Simulation summary

Q: What does RPBE on rescaled r2SCAN geometries give for B trapped at a vacancy of Pt in PtAl2 (space group Fm-3m) (B next to 8 Al, including the vacancy's formation, B taken from α-rhombohedral B, removed Pt referred to the pure element) (remark: not checked against measurements)?
A: The solution energy without ZPE correction is 2.62 eV.

Task: estimate the RPBE on rescaled r2SCAN geometries result for the V_N–C complex in trigonal V2N (space group P-31m, No. 162) (energetically preferred inequivalent N site, C surrounded by 6 V, with vacancy formation, relative to diamond and elemental N) (remark: not checked against measurements).
Answer: solution energy without ZPE correction 0.83 eV

Task: estimate the PBEsol on r2SCAN geometries result for an extra Rh atom in amorphous sp²-bonded BN (for q = 0, averaged over cells with only the lowest-energy site of each counted) (remark: not checked against measurements; the glass is a bond-switching model; the guest binds to a flaw of the glass in some cells; the glass settled further in some cells).
Answer: heat of solution relative to bulk Rh 1.52 eV and solution energy referenced to the isolated Rh atom -5.15 eV

Task: estimate the optB86b-vdW on r2SCAN geometries result for Y on Ta's site in Ta2C (space group P-3m1) (rich limits set by the pure elements or spontaneous vacancies, ignoring other compounds) (remark: not checked against measurements).
Answer: dissolution energy of Y from bulk Y (Ta-rich) 1.92 eV and dissolution energy of Y from bulk Y (C-rich) 0.93 eV

Task: estimate the DFT (r2SCAN) result for an additional tin atom in an amorphous Si-rich SiN:H matrix with 13 atomic percent hydrogen (net charge +1, Fermi energy at midgap, cell average over ground-state sites) (remark: not checked against measurements; the glass is a bond-switching model).
Answer: heat of solution relative to bulk Sn 2.52 eV and solution energy referenced to the isolated Sn atom -0.61 eV

Q: What does DFT (r2SCAN) give for a substitutional Ge dopant in hexagonal Hf (space group P6_3/mmc, No. 194) (remark: not checked against measurements)?
A: The dissolution energy of Ge, referenced to bulk Ge is -0.64 eV.

Q: What does RPBE on r2SCAN geometries give for substitutional Ag on the Rh site in cubic RhAl (space group Pm-3m, No. 221) (rich limits from the elemental reference phases or the onset of spontaneous vacancy formation, neglecting secondary compound phases) (remark: not checked against measurements)?
A: The dissolution energy of Ag from bulk Ag (Rh-rich) is 2.50 eV and the dissolution energy of Ag from bulk Ag (Al-rich) is 0.91 eV.

Q: What does PBEsol on r2SCAN geometries give for an extra Au atom in amorphous HfSiO4 (charge +2, Fermi level at mid-gap, mean over cells' lowest sites) (remark: not checked against measurements; a learned potential made the glass)?
A: The heat of solution relative to bulk Au is 3.79 eV and the solution energy referenced to the isolated Au atom is 0.06 eV.

Q: What does r2SCAN+rVV10 give for one Ar atom in amorphous MgSiO3 (at one cell's lowest site, centred 2.27 Å from the nearest atom of the undisturbed glass, closest contact Ar to O 2.66 Å) (remark: not checked against measurements; a learned potential made the glass)?
A: The energy of solution from the gas phase (negative if energetically favourable) is 0.69 eV and the zero-point energy correction to the solution energy is 0.03 eV.

Task: estimate the RPBE on r2SCAN geometries result for substitutional Rh on the N site in tetragonal Ta4N5 (space group I4/m, No. 87) (lowest-energy inequivalent site) (remark: not checked against measurements).
Answer: heat of solution of rhodium (references: bulk Rh, N2) 2.76 eV

Q: What does optB86b-vdW on r2SCAN geometries give for Pt on Nb's site in NbB2 (space group P6/mmm) (remark: not checked against measurements)?
A: The heat of solution of platinum (references: bulk Pt and bulk Nb) is 3.75 eV.

Task: estimate the DFT (r2SCAN) result for a substitutional Ca dopant in cubic Nb (space group Im-3m, No. 229) (remark: not checked against measurements).
Answer: dissolution energy of Ca, referenced to bulk Ca 2.67 eV

Q: What does PBE0-D3(BJ) on r2SCAN+rVV10 geometries give for one Kr atom in amorphous-phase Zr2Al2O7 (at the minimum-energy site of one simulation cell, centre 1.58 Å from the closest atom of the guest-free glass, closest contact Kr···O = 2.58 Å) (remark: not checked against measurements; a learned potential made the glass; bonds of the glass change)?
A: The energy of solution from the gas phase (negative if energetically favourable) is 2.39 eV.

Q: What does rev-vdW-DF2 on r2SCAN+rVV10 geometries give for one Ar atom in amorphous Ta3N5 (at one cell's lowest site, centred 2.13 Å from the nearest atom of the undisturbed glass, closest contact Ar to N 2.63 Å) (remark: not checked against measurements; a learned potential made the glass)?
A: The energy of solution from the gas phase (negative if energetically favourable) is 1.48 eV.

Q: What does rev-vdW-DF2 on r2SCAN+rVV10 geometries give for one HF molecule in amorphous-phase GeO2 (at the minimum-energy site of one simulation cell, centre 2.4 Å from the closest atom of the guest-free glass, closest contact H···O = 1.45 Å) (remark: not checked against measurements; a learned potential made the glass)?
A: The energy of solution from the gas phase (negative if energetically favourable) is -0.59 eV.

Q: What does RPBE on rescaled r2SCAN geometries give for B trapped at a vacancy of Al in AuAl2 (space group Fm-3m) (B next to 7 Al and 1 Au, one Au atom moved from its own site to a site of Al, including the vacancy's formation, B taken from α-rhombohedral B, removed Al referred to the pure element) (remark: not checked against measurements)?
A: The solution energy without ZPE correction is 2.20 eV.

Task: estimate the PBEsol on r2SCAN geometries result for Cd on Ni's site in Ni3Si (space group Pm-3m) (remark: not checked against measurements).
Answer: heat of solution of cadmium (references: bulk Cd and bulk Ni) 2.05 eV

Task: estimate the RPBE on r2SCAN geometries result for Na in an interstitial position in tetragonal Ti2N (space group P4_2/mnm, No. 136) (remark: not checked against measurements).
Answer: dissolution energy of Na, referenced to bulk Na 6.17 eV

Q: What does DFT (r2SCAN) give for substitutional Ir on the Ta site in hexagonal TaN (space group P-62m, No. 189) (lowest-energy inequivalent site) (remark: not checked against measurements; may not be converged with the cell's size)?
A: The heat of solution of iridium (references: bulk Ir and bulk Ta) is 3.95 eV.

Q: What does PBEsol on r2SCAN geometries give for an P atom inserted into amorphous Ta4N5 (atom relaxed after insertion at the largest voids, unweighted mean over sites) (remark: not checked against measurements; a learned potential made the glass; an estimate, as the glass settled further at some sites)?
A: The heat of solution relative to bulk P is -0.36 eV.

Q: What does DFT (r2SCAN) give for an Rh atom inserted into amorphous Na2Si2O5 (net charge +2, Fermi energy at midgap, cell average over ground-state sites) (remark: not checked against measurements; a learned potential made the glass)?
A: The heat of solution relative to bulk Rh is 2.72 eV and the solution energy referenced to the isolated Rh atom is -2.68 eV.

Q: What does DD-PBE0 on r2SCAN geometries give for an Ag atom inserted into amorphous Si3N4 (net charge +1, Fermi energy at midgap, cell average over ground-state sites) (remark: not checked against measurements; a learned potential made the glass; the guest binds to a flaw of the glass in some cells)?
A: The solution energy referenced to the isolated Ag atom is -1.02 eV.

Task: estimate the r2SCAN+rVV10 on rescaled r2SCAN geometries result for vacancy-trapped helium in tetragonal Ta (space group P4_2/mnm, No. 136) (the lowest of the inequivalent Ta sites, He next to 2 Ta, including the vacancy's formation, He taken from He gas) (remark: not checked against measurements).
Answer: solution energy without ZPE correction 4.95 eV and ZPE-corrected solution energy (ZPE from r2SCAN) 5.02 eV

Task: estimate the DFT (r2SCAN) result for S in an interstitial position in cubic TiC (space group Fm-3m, No. 225) (ground-state site, S displaces host C from its site, 6-fold Ti coordination, ejected C off the lattice, S supplied by H2S, H2 released) (remark: not checked against measurements; the lowest interstitial has a host atom off its site, which may take a high barrier to reach; in the undisturbed crystal it would dissolve less, bind to vacancies much more strongly and perhaps move faster).
Answer: solution energy without ZPE correction 3.28 eV and E_sol (with ZPE) 3.22 eV